Computed values

compound  symmetry  method  remark  mixing enthalpy (reference states: Sn and Ge, both in space group I41/amd) [meV atom⁻¹]
ordered Sn0.5Ge0.5  I-4m2, No. 119  GFN1-xTB (tight binding)  -  -230.9
ordered Sn0.25Ge0.75  I-42d, No. 122  DFT (PBEsol)  doubtful: the cell and its end members may not have kept one structure  18.10